Calculated properties

- Sr2Mg(BO3)2 in R-3m: r²SCAN mean Bader charge (Sr) 1.64 e, mean Bader charge (Mg) 1.77 e, mean Bader charge (B) 2.39 e, mean Bader charge (O) -1.64 e
- VW8Mo4 in R-3m: r²SCAN mean Bader charge (V) 0.84 e, mean Bader charge (W) -0.16 e, mean Bader charge (Mo) 0.11 e
- C5H3ClCuN2O2 in Pc: r²SCAN+rVV10 mean Bader charge (Cu) 1.14 e, mean Bader charge (C) 0.81 e, mean Bader charge (O) -1.23 e, mean Bader charge (N) -1.30 e, mean Bader charge (H) 0.17 e, mean Bader charge (Cl) -0.64 e
- Ca2Ir2Si in C2/c: r²SCAN mean Bader charge (Ca) 1.36 e, mean Bader charge (Ir) -1.78 e, mean Bader charge (Si) 0.84 e
- NiAsF in P21: r²SCAN mean Bader charge (Ni) 0.87 e, mean Bader charge (As) -0.12 e, mean Bader charge (F) -0.75 e
- Ca4Ru6O19 in I23: r²SCAN mean Bader charge (Ca) 1.65 e, mean Bader charge (Ru) 2.13 e, mean Bader charge (O) -1.02 e
- Mg3Au4Ge in R-3m: r²SCAN mean Bader charge (Mg) 1.63 e, mean Bader charge (Au) -1.27 e, mean Bader charge (Ge) 0.17 e
- BaIr2GaB in I4mm: r²SCAN mean Bader charge (Ba) 1.30 e, mean Bader charge (Ir) -0.71 e, mean Bader charge (Ga) 0.11 e, mean Bader charge (B) 0.01 e
- H in P63/mmc: r²SCAN+rVV10 mean Bader charge (H) 0.00 e
- AgCoF5 in C2/c: r²SCAN+U mean Bader charge (Ag) 1.33 e, mean Bader charge (Co) 2.01 e, mean Bader charge (F) -0.67 e
- FrGdZnTe3 in Cmcm: r²SCAN+rVV10 mean Bader charge (Fr) 0.79 e, mean Bader charge (Gd) 1.76 e, mean Bader charge (Zn) 0.53 e, mean Bader charge (Te) -1.03 e
- Sr8InGa2 in Imm2: r²SCAN mean Bader charge (Sr) 1.08 e, mean Bader charge (In) -2.91 e, mean Bader charge (Ga) -2.88 e